According to transition-state theory on r2SCAN+rVV10, butyl(dimethylamino)dimethylsilane adsorbed on methylated amorphous SiO2 with 2.8 × 10¹⁴ Si-CH3/cm² and 1.4 × 10¹⁴ OH/cm² (SiOCH model) (1.45 nm² supercell, gas pressure 10 Pa) (remark: not checked against measurements; one patch of a glass that a learned potential made; the slab may have a lower form) has a log10 of the equilibrium fractional coverage by the intact molecule, ignoring reactions (250 °C) of -5.7.